Calculated properties

formula  space group  system  theory  remark  result
Sr2GaTaO6  I4/m  Sr vacancy, in the growth that favours it most  r2SCAN with HSE06 band edges  further charges may be stable  defect formation energy with E$_{F}$ halfway between the VBM and CBM -0.14 eV
AgIn$_{2}$SbTe$_{2}$  Cmc2$_{1}$, no. 36  tellurium vacancy defect (VTe), in the growth that favours it most  r2SCAN+rVV10 with HSE06 band edges  -  formation energy (charge +2, Fermi level at VBM) 2.31 eV; formation energy (charge 0, Fermi level at VBM) 1.94 eV; formation energy (charge -2, Fermi level at VBM) 1.98 eV; formation energy (charge -3, Fermi level at VBM) 3.02 eV
CoAuF$_{6}$(010) surface  P-1, no. 2  F termination above F and F  r2SCAN+U+rVV10  -  theoretical surface bandgap E$_{g}$ 1.81 eV
CaTi2O4-type magnesium aluminum oxide  -  chromium at the magnesium position (CrMg)  r2SCAN with HSE06 band edges  -  number of unpaired electrons in the +3 charge state 1; number of unpaired electrons in the +2 charge state 2; number of unpaired electrons in the +1 charge state 3; number of unpaired electrons in the 0 charge state 4; number of unpaired electrons in the -1 charge state 5
(H$_{3}$O)LiSO$_{4}$  Pna2$_{1}$, no. 33  europium at the lithium position (EuLi), in the growth that favours it most  r2SCAN with HSE06 band edges  further charges may be stable  formation energy (charge +3, Fermi level at VBM) -2.50 eV; formation energy (charge +2, Fermi level at VBM) -3.20 eV; formation energy (charge +1, Fermi level at VBM) -0.80 eV; formation energy (charge 0, Fermi level at VBM) 6.18 eV
Th2S3-type titanium sesquioxide(101) surface  Pnma, no. 62  O termination above O and TiO, from the bulk band edges  r2SCAN+U  -  ionisation energy 4.69 eV
silver bismuth disulfide(0001) surface  R-3m, no. 166  half a plane of Ag termination above S  r²SCAN  -  surface relaxation Δz of the outer Ag atoms (relative to the slab center, outward positive) -0.65 Å
Ru$_{2}$HfSi(100) surface  Fm-3m, no. 225  half a plane of Ru termination above HfSi  r²SCAN  -  surface relaxation Δz of the outer Ru atoms (relative to the slab center, outward positive) -0.26 Å